DFT results

According to rev-vdW-DF2, the reaction Ru(C6H6)* → Ru* + C6H6* on Ru(0001) (remark: this method missed its lab check; DFT didn't follow the whole path) has a forward activation barrier from the adsorbed reactant of 0.63 eV. At the RPBE//rev-vdW-DF2 level, the dissociation step *Rh(CH₂CHCH₂)₂(CH₂CHCH) → *Rh(CH₂CHCH₂)₂ + *CH₂CHCH on the (110) facet of RhAl terminated by both Al and Rh shows a forward activation barrier from the adsorbed reactant of 0.40 eV.